Calculated properties

Q: What does HSE06 on r2SCAN geometries give for Ag diffusion by exchange with a vacancy in MoC (space group P-6m2) (substitutional on the Mo site, paired with V_Mo) (remark: not checked against measurements; a hybrid on so coarse a k-mesh is unreliable in a metal; activation energies built on it missed their lab check)?
A: The in-plane migration barrier, (001) plane is 3.76 eV.

Task: estimate the HSE result for an interfacial N dangling bond backed by three Ga, with F added, in Si3N4 on the polar faces of GaN (distance from interface 2 1.0 Å, within GaN, (000-1) N-face in contact with Si3N4) (remark: one site in one model; a lower structure may be missing; the passivant doesn't stay bonded at the defect; the defect moves or rebonds away from this site; its depth differs with its charge; this method missed its lab check).
Answer: thermodynamic charge-state transition energy (-1/-2) from the valence band top of GaN 1.58 eV

Q: What does HISS give for a single oxygen vacancy near the interface between (100)-oriented orthorhombic HfO2 and the amorphous SiO2 beneath it (4.6 Å into the amorphous SiO2 from interface 2, at a site bonded to 2 Si, Fermi level at the VBM of orthorhombic HfO2, against O2 molecules) (remark: one site in one model; not converged with the cell's size; not checked against measurements)?
A: The formation energy for a defect charge of +2 is 0.11 eV.

Task: estimate the optB88-vdW//rev-vdW-DF2 result for the reaction Ir(cod)(Cp)* → Ir(Cp)* + cod* on Ir(100) (cod: 1,5-cyclooctadiene) (remark: this method puts whole depositions too far uphill).
Answer: reaction energy relative to isolated adsorbed species, without coadsorbate interactions -3.33 eV

Q: What does r²SCAN give for the 48 Ga atoms in a-InGaZnO (In:Ga:Zn = 1:4:1) (sample 6, generated by quenching, no defect introduced) (remark: not checked against measurements; a learned potential made the glass)?
A: The std dev of initial-state ΔBE(Ga 1s) over atomic sites is 0.22 eV, the minimum initial-state Ga 1s binding energy shift relative to the mean is -0.53 eV and the maximum initial-state Ga 1s binding-energy shift relative to the mean over these atoms is 0.46 eV.

Task: estimate the HISS result for C on O's site next to a vacancy of O in monoclinic HfO2 (space group P21/c) (on the O site with 4 Hf neighbours at a mean 2.20 Å and the O site with 3 Hf neighbours at a mean 2.08 Å, net spin 0 μB at charge +2 and 1 μB at charge +1, in a metastable form at charge +2) (remark: one charge is never the lowest (negative U); a lower electronic state was found; such values missed their lab check).
Answer: Franck–Condon shift d_FC in charge state +2, from the geometry of charge state +1 1.63 eV and Franck–Condon shift d_FC in charge state +1, from the geometry of charge state +2 3.49 eV

Q: What does PBE0-D3(BJ)/SMD//B3LYP-D4 with no outer waters give for the aqueous equilibrium [Sc(C2H5NO2)(OH)(H2O)4]²⁺ + C2H4NO2⁻ ⇌ [Sc(C2H4NO2)2(H2O)3]⁺ + 2 H2O (ligand, in any protonation state: glycinate) (remark: the same calculation in ωB97M-V/SMD missed its lab check; the method's mean absolute error on like measurements is 10.0 log units)?
A: The log10 of the stability constant at 25 °C is 12.9.

Task: estimate the harmonic transition-state theory on rev-vdW-DF2 result for the reaction AlH2(Cp)* → AlH(Cp)* + H* on Al/Rh-terminated RhAl(110) (remark: this method missed its lab check on barriers; an adsorbate's ring lies on the surface, and has nearly left its metal).
Answer: log₁₀ of the forward rate constant k_f (s⁻¹) at 200 °C 12.8, log₁₀ of the forward rate constant k_f (s⁻¹) at 300 °C 12.8, log₁₀ of the forward rate constant k_f (s⁻¹) at 400 °C 12.9 and 300 °C reverse rate constant per site at unit coverages, log10(k/s⁻¹) 12.5

Task: estimate the TASK on r2SCAN+rVV10 geometries result for a shorted capacitor of tetragonal (P4mm) PbZr0.5Ti0.5O3 (001) between Al(001) electrodes (16 cation planes thick, ending in (Zr,Ti)O2 below and PbO above, ordered alloy, fcc Al strained to fit the film, abrupt single-domain model) (remark: not checked against measurements; an electrode reconstructed; carriers spilled into the film in r2SCAN+rVV10, so barriers and fields reflect a pinned band edge, not the interface; such voltages were far off in lab checks, mostly with the wrong sign).
Answer: top-minus-bottom electron barrier asymmetry at D = 0, expressed as a voltage 0.94 V

Task: estimate the r2SCAN ΔSCF on r2SCAN+rVV10 geometries result for a surface Al atom (bonded to 3 N and F; 1.8 Å below the adsorbate-free surface's top heavy atom; one of 2 alike) beside intact adsorbed HBr on AlN(0001), with three F for every four top Al atoms (coverage 1.00 per nm²) (remark: its lab check passed, but had no case like this; the slab has an unscreened polarization field; at best metastable, as a reacted form is lower; a bond of the surface opens).
Answer: Al 2p3/2 XPS shift due to final-state effects, measured from the substrate's own peak 0.29 eV

Q: What does rev-vdW-DF2 give for an ordered monolayer of the phosphonic acid C6H7O3P (R-PO(OH)2 → RPO3* + H2, R = phenyl) on pristine Al(111) (molecules packed at 3.63 per nm², 1 to a cell) (remark: this kind of calculation missed its lab check)?
A: The film thickness from the topmost atom of the uncoated substrate to the topmost atom of the monolayer, ignoring hydrogen is 7.0 angstrom.

Q: What does HSE give for Ga vacancy near the interface of coherently strained Al0.5Ga0.5N on GaN(0001) (depth 4.2 Å in GaN, interface 2 = N-polar (000-1) GaN meeting Al0.5Ga0.5N, 4 N nearest neighbours) (remark: one site in one model; a metastable level; a broken-symmetry spin state; this method missed its lab check)?
A: The defect level above the GaN VBM for a change of charge from +1 to 0 with atoms frozen in the initial-state geometry is 1.08 eV, the E_relax after vertical transition (+1 → 0) is 0.38 eV, the defect level above the GaN VBM for a change of charge from 0 to +1 with atoms frozen in the initial-state geometry is 0.22 eV, the E_relax after vertical transition (0 → +1) is 0.48 eV and the configuration coordinate displacement ΔQ for the +1/0 transition is 1.9 amu^½ Å.

Task: estimate the binary-encounter-Bethe (BEB) theory on G0W0 levels//ωB97X-D3(BJ) result for gaseous IrCp(CO)(CNMe) (name: carbonyl(cyclopentadienyl)(methyl isocyanide)iridium) (remark: not checked against measurements).
Answer: Maxwellian-averaged ionization rate coefficient at an electron temperature of 2 eV 2.1e-15 m³/s, Maxwellian-averaged ionization rate coefficient at an electron temperature of 3 eV 1.1e-14 m³/s, Maxwellian-averaged ionization rate coefficient at an electron temperature of 5 eV 5.4e-14 m³/s and Maxwellian-averaged ionization rate coefficient at an electron temperature of 10 eV 2.3e-13 m³/s

Task: estimate the PW6B95-D3(BJ)//ωB97X-D3(BJ) result for an intermediate of the gas-phase ligand exchange WOCl4 + Ga(CH3)3 → WO(CH3)Cl3 + Ga(CH3)2Cl (singlet, with both the old and the new bonds) (remark: not checked against measurements).
Answer: enthalpy relative to the separated reactants at 298 K -17.3 kJ/mol

Q: What does HSE give for a nearest-neighbor Al_Hf–H_i pair in ZrHfO4 (space group Pc) (polar orthorhombic phase, Hf and Zr in alternate (001) planes, charge +1, spin 1/2, about C1 symmetry, nucleus: O with 2 Hf at 2.06 to 2.13 Å and 1 Zr at 2.19 Å, 2.59 Å from the atom with the most spin) (remark: a lower, rearranged state exists)?
A: The ¹⁷O Fermi contact term is -12.2 MHz, the A_dip(¹⁷O) (A∥ = A_iso + 2A_dip) is -13.7 MHz, the ¹⁷O NQCC is 0.83 MHz, the quadrupolar asymmetry parameter η_Q is 0.87, the atomic spin population (Voronoi partitioning) is 0.078 electrons and the s-orbital spin population in the atom's PAW sphere is 0.002 electrons.

Task: estimate the ωB97X-D3(BJ) result for the gas-phase abstraction Pt(MeCp)(CH3)3 + F → Pt(cyclo[C(CH2)CHCHCHCH])(CH3)3 + HF.
Answer: Hirshfeld stockholder charge on the first product's platinum atom 0.49 e, F-H bond length in the second product (bond formed by the reaction) 0.93 angstrom, Mayer bond order of the second product's new fluorine–hydrogen bond 0.97 and partial atomic charge of fluorine in the second product (Hirshfeld method) -0.22 e

Q: What does r²SCAN give for C-substituted GaAlAs2 (P-4m2, 6.25% of Ga atoms replaced, dopant density 6.8×10²⁰ cm⁻³) (atomically ordered alloy, neutral dopants on a regular lattice, r2SCAN cell of the dopant-free crystal, SOC off) (remark: not checked against measurements)?
A: The calculated mean energy of the minority-spin in-gap impurity band above the valence band maximum is 1.17 eV, the calculated lower edge of the minority-spin impurity band in the gap relative to the VBM is 0.62 eV, the calculated in-gap IB maximum, E_max − E_v (minority spin) is 1.33 eV, the occupied fraction of the minority-spin impurity band in the gap is 27 %, the in-gap IB weight on C (minority spin, ↓) is 20 % and the weight of the minority-spin in-gap impurity band on the neighbors of C is 33 %.

Task: estimate the r²SCAN result for V impurity at the (10-12) symmetric tilt boundary with [1-210] tilt axis in hexagonal close-packed Ru (solute on the Ru site 1.3 Å away from the interface plane, boundary area of 0.69 nm² per solute atom) (remark: this method missed its lab check).
Answer: E_seg vs. substitutional solute in bulk Ru (E_seg < 0: segregation favored) -0.19 eV

Task: estimate the RPBE//rev-vdW-DF2 result for Al(N(CH3)2)2Cp adsorbed on Al-terminated NiAl(100) (remark: the same calculation in rev-vdW-DF2 missed its lab check; an adsorbate's ring lies on the surface, and has nearly left its metal).
Answer: formation energy relative to gas-phase Al(N(CH3)2)2Cp -1.96 eV and formation energy ΔE_f with respect to solid aluminum and gaseous CH4, NH3 and H2 9.01 eV

Q: What does r2SCAN ΔSCF on HSE06 geometries give for an O atom (bonded to 3 Zr at 1.96 to 2.18 Å; 3.3 Å from the defect's centre; 1.5 Å into the amorphous ZrO2 from the interface) at an O vacancy (charge +1; spin moment 1 μB; 2.8 Å into the amorphous ZrO2 from the interface) in a stack of bilayer of a-ZrO2 on top of a-SiO2 (remark: atoms' shifts narrowly missed their lab check; one small model of the interface; the mean of any spin-split line; includes a wider rearrangement of the stack; atoms move off their sites)?
A: The defect-induced shift in the O 1s binding energy of the same atom is 0.63 eV.

Q: What does r²SCAN give for polar orthorhombic (Pca21) ZrO2 with Nd on 6.25% of the cation sites and compensating vacancies on 1.56% of the O sites ((111) film, in-plane biaxial strain -2%, a single quasi-random Zr30Nd2O63 configuration) (remark: not checked against measurements; functionals disagree widely)?
A: The mean static dielectric constant at fixed strain is 26.9, the clamped out-of-plane dielectric constant of the film (static) is 29.0, the static k value along the long a-axis at fixed strain is 21.8, the static dielectric constant along b at fixed strain is 27.0 and the static k value along the polar c axis at fixed strain is 31.8.

Task: estimate the HSE06 ΔSCF on r2SCAN geometries result for an O atom (neighbours Ga at 1.85 Å (which has 4 O), Ga at 1.92 Å (5 O), In at 2.06 Å (4 O)) in a-InGaZnO (In:Ga:Zn = 1:2:1) (sample 6, generated by quenching, no defect introduced) (remark: not checked against measurements; a learned potential made the glass).
Answer: core-electron binding energy shift ΔCEBE of O 1s from the O mean in the defect-free film 0.05 eV

Task: estimate the ωB97M-V/SMD//B3LYP-D4 result for the aqueous cleavage of the Si-N bond of Si(NH2)(OH)2-N(SiH3)2 (a cluster model of silicon nitride) by HF with H3PO4 (3 further explicit waters, etchant at 1 mol/L, its parts already together, associative path) (remark: this method missed its lab check; probably overstates the barrier, as another protonated group would leave first; ωB97M-V's Si-N barriers are far below those from measured etch rates).
Answer: Gibbs free energy of activation ΔG‡ at 25 °C for the greatest climb from the reactants or any previously reached minimum 27.9 kJ/mol and decadic logarithm of the Eyring–Polanyi rate per bond in s⁻¹ at 25 °C with the pre-formed etchant complex at 1 mol dm⁻³ 7.9

Q: What does RPBE//r2SCAN+rVV10 give for the reaction O(surface) + 2 HF(g) → 2 F(surface) + H2O(g) on clean hexagonal La2O3(0001) surface after substitution of 5.8 O nm⁻² by 2 F each (A = 1.20 nm² per surface cell) (remark: not checked against measurements; a rebuilt layer, which a real surface needn't reach; the slab may be too thin)?
A: The cumulative average reaction energy up to this coverage, starting from zero is -2.89 eV and the coverage-averaged reaction energy, 3.3 nm⁻² → this coverage is -2.75 eV.

Task: estimate the TASK on r2SCAN+rVV10 geometries result for Tc-doped 2H-MoS2 (P63/mmc) with 4.17% of Mo sites substituted (7.7×10²⁰ cm⁻³) (bulk layered crystal, periodic neutral dopants, undoped r2SCAN+rVV10 lattice, site symmetry mm2, no SOC) (remark: not checked against measurements; another form is close in energy, and other methods may prefer it).
Answer: energy of the conduction valley at K relative to the valley between Γ and K (undoped host) -0.071 eV and change on doping in the energy of the conduction valley at K relative to the valley between Γ and K -0.082 eV

Q: What does HSE06 ΔSCF on r2SCAN+rVV10 geometries give for a C atom (bonded to 3 H and B; C-B 1.61 Å) of intact adsorbed BMe3 on clean (0001) face of Al2O3 in the alpha phase (0.73 nm⁻² coverage) (remark: its lab check passed, but had no case like this)?
A: The BE(C 1s) relative to E_vac of the surface prior to adsorption (single-line experimental calibration) is 289.22 eV.

Q: What does r2SCAN+rVV10 give for a free-standing (-111) film of 6 cation layers cut from monoclinic (P21/c) ZrO2 (bare, doped with 1 Ca for Zr and 1 O vacancy per 44 Å² cell, dopants in the second cation layer) (remark: this method missed its lab check; includes a move of the O vacancy to the surface)?
A: The segregation energy of Ca from the film's middle, negative if favorable is -1.023 eV per Ca.

Q: What does HSE give for monoclinic (P21/c) Hf0.5Zr0.5O2 with Tm on 12.5% of the cation sites and compensating vacancies on 3.12% of the O sites (stress-free, one quasi-random Hf14Zr14Tm4O62 cell)?
A: The mean static dielectric constant at fixed strain is 17.7, the lowest principal low-frequency permittivity at constant strain, electronic plus ionic is 15.5, the intermediate principal static dielectric constant (strain-clamped) is 18.0 and the highest principal static relative permittivity at constant strain is 19.6.

Q: What does r2SCAN with half a core hole give for an O atom (neighbours Ga at 1.83 Å (which has 4 O), Ga at 1.89 Å (5 O), Ga at 1.93 Å (3 O); 3.0 Å from the defect) at an O vacancy (charge 0; the missing O was bonded to 3 Ga; nearest metals Ga at 1.5 Å, Ga at 1.6 Å, Ga at 2.3 Å, Ga at 3.4 Å and Ga at 3.4 Å) in amorphous Ga-Zn mixed oxide with a molar Ga-to-Zn ratio of 5:1 (1 eV line broadening, absolute energy scale set by the measured peak of ZnO) (remark: not checked against measurements; a learned potential made the glass)?
A: The X-ray absorption cross-section σ at O K-edge peak 1 of 4 is 1.15 Mb, the σ_peak (O K-edge, 2nd of 4 peaks) is 1.03 Mb, the O K-edge NEXAFS cross section at the 3rd of 4 maxima is 0.97 Mb and the oxygen K-edge X-ray absorption cross section at peak 4 of 4 is 0.52 Mb.

Task: estimate the HSE result for interstitial gallium near the interface between amorphous Al2O3 and the underlying amorphous InGaZn4O7 (4.6 Å from interface 2 in a-Al2O3, bonded to 4 O for q = +3 and to 1 O for q = +1) (remark: one site in one model).
Answer: M_tot (spin) for charge state +2 1 μ_B, Ga–O bond length, the shortest bond of the Ga atom, in charge state +2 1.910 angstrom, q_IAO(Ga), charge state +2 0.83 e and largest local magnetic moment by Hirshfeld analysis, on Ga, charge state +2 0.47 μ_B

Task: estimate the ωB97X-D3(BJ) result for the gas-phase reaction Ru(C2H5)Cp(CO)2 + SiCl(OSiH3)3 → RuCpCl(CO)2 + Si(OSiH3)3(CH2CH3) (second reactant: a molecular model of a chloride; surface modeled: silica).
Answer: change in entropy from reactants to products at 298 K and 1 bar 0.9 J/(mol K)

Q: What does r²SCAN give for Ru on Ti's site in rutile TiO2 (space group P42/mnm) (net spin 3 μB at charge +1 and 2 μB at charge 0, in a metastable form at charge +1) (remark: depends on the cell's size)?
A: The configuration coordinate displacement ΔQ for the +1/0 transition is 1.52 amu^½ Å and the largest atomic displacement between the +1 and 0 charge states is 0.09 angstrom.